Computed values

Crystal & Space group & Case & Method & Remark & Result \\
\hline
O1 Zr3 & P6$_3$22 & neutral O self-interstitial, 24 atoms per supercell & DFT (PBE) & - & largest shift of a host atom 0.027 Å \\
As3 Br2 Cl1 Mn2 P2 & Cm & - & vdW-DF-cx & - & net moment 0.87 μB per atom \\
α-cristobalite silicon dioxide & P4$_1$2$_1$2 & neutral H interstitial, 24 atoms per supercell & DFT (PBEsol) & - & net spin moment of the cell 1 μB; largest spin moment on one atom 0.756 μB \\
As1 Pt1 Sr1 & P6$_3$/mmc & Ge-for-As substitution, 1 in every 8 substituted & AM05 & doubtful: it includes the strain energy of another functional's geometry & substitution energy 0.54 eV \\
Ba2 Nb1 O6 Ti1 & Cmmm & F-for-O substitution (next to 2 Ti), 1 in every 18 substituted & DFT (PBEsol) & - & density of states within about 0.4 eV of the Fermi level 0.246 states/eV per atom \\
As2 Ga5 In1 P3 Sb1 & Pm & - & PET-OMat-S (machine-learned potential) & - & bulk modulus 60 GPa \\
Cl1 Cu2 N1 & C2 & (100) facet, 7.1 Å slab & DFT (PBEsol) & - & computed band gap 0.00 eV \\
Al1 N2 Sc1 & P4/mmm & (110) facet, 4.3 Å slab & DFT (PBEsol) & - & electron affinity 2.45 eV \\
CsKAgInCl6 & F-43m & - & DFT (PBEsol) & - & highest zone-centre vibration of the computed cell 286.6 cm⁻¹ \\
CuPt-type InGaP$_2$ & - & (11-20) facet, 4.0 Å slab & CHGNet 0.3.0 (machine-learned potential) & - & surface energy 0.27 J/m² \\
Co1 Cu2 & I4/mmm & - & DFT (PBE) & without LO-TO splitting & top optical phonon 236 cm⁻¹ \\
Cl6 Cs1 K1 Sn1 & F-43m & - & DFT (PBE) & - & volume 32.1 Å³ per atom \\
In4 S1 Se2 Te1 & P3m1 & Sb-for-Se substitution (site 2 of 2), 1 in every 8 substituted & PBE+D3(BJ) & - & substitution energy 1.76 eV \\
titanium orthosilicate & P2/c & (001) facet, 4.5 Å slab & DFT (PBEsol) & - & mean distance to the nearest neighbour 1.762 Å; distance between the film's outermost nuclei 3.187 Å; shortest distance between two atoms 1.657 Å \\
Bi2Sb2Te5Se & - & sheet & DFT (r2SCAN) & doubtful: it includes the strain energy of another functional's geometry & energy of mixing from BiSbTe3 and BiSbSe3 as such sheets 13.97 meV/atom \\
eta2-AlCu & C2/m & (100) surface, 15.7 Å film & DFT (PBEsol) & - & mean distance to the nearest neighbour 2.440 Å; distance between the film's outermost nuclei 14.37 Å; shortest distance between two atoms 2.328 Å \\
C1 In2 S1 & P3m1 & - & DFT (PBEsol) & - & volume 20.5 Å³ per atom \\
BaCu2Ga & R-3m & (11-20) surface, 6.5 Å film & SevenNet-l3i5 (machine-learned potential) & - & surface energy 0.64 J/m² \\
hexagonal-diamond Ge & P63/mmc & (10-10) surface, 10.4 Å film, hydrogen-capped & DFT (PBEsol) & - & computed band gap 0.65 eV \\
barium disilicide & P6/mmm & Ge-for-Si substitution, 1 in every 24 substituted & DFT (PBE) & doubtful: the cells may differ in a second way, such as a distortion that only some of them made, so their differences needn't come from the stated change & density of states within about 0.4 eV of the Fermi level 0.513 states/eV per atom \\
Ca2 Pt1 Zn1 & Amm2 & (010) facet, 4.2 Å slab & DFT (PBE) & - & work function 2.73 eV \\
TiBrCl & P4/nmm & - & DFT (LDA) & doubtful: the cell is unstable against strain in DFT & elastic constant C11 91.13 GPa; elastic constant C12 104.4 GPa; elastic constant C13 15.15 GPa; elastic constant C33 179.3 GPa; elastic constant C44 15.80 GPa \\
thallium arsenic selenide & R3m & neutral Se on the As site, 28 atoms per supercell & DFT (r2SCAN) & - & mean outward shift of the defect site's first shell of neighbours 0.137 Å; largest shift of a host atom 0.183 Å \\
In3Ga3Te5Se & Pm & - & SevenNet-l3i5 (machine-learned potential) & - & bulk modulus 39 GPa \\
Au1 Cd1 Li2 & Fm-3m & neutral Au on the Li site, 32 atoms per supercell, pure elements as reference & DFT (PBEsol) & - & defect formation energy 0.17 eV \\
Ge1 N4 Si2 & Imma & neutral Si vacancy (4-fold site), 56 atoms per supercell, pure elements as reference & DFT (PBE) & - & defect formation energy 9.99 eV \\
C3 N2 Nb4 & C2/m & - & PW91 & - & density of states within about 0.4 eV of the Fermi level 0.297 states/eV per atom \\
yttrium diboride & - & (11-20)-oriented film, roughly 10 angstroms thick & DFT (LDA) & - & work function 2.83 eV \\
Fe1 Sb1 Ti1 & F-43m & Nb-for-Ti substitution, 1 in every 8 substituted & RPBE & - & density of states within about 0.4 eV of the Fermi level 0.827 states/eV per atom; spin polarisation near the Fermi level -64.91 %; net spin moment of the cell 6.849 μB; largest spin moment on one atom 1.272 μB \\
Al1 Ga3 O6 & R3 & - & DFT (PBEsol) & - & lattice constant a 4.944 Å; lattice constant c 13.34 Å \\
Al1 Ga2 In1 O6 & R3 & - & HSE06@PBE & - & computed widest gap near the Fermi level 4.324 eV; computed gap between filled and empty levels 4.324 eV \\
S8 Ta1 W3 & - & isolated sheet & DFT (PBE) & doubtful: the cell and its end members may not have kept one structure & energy of mixing from TaS2 and WS2 as such sheets 11.77 meV/atom \\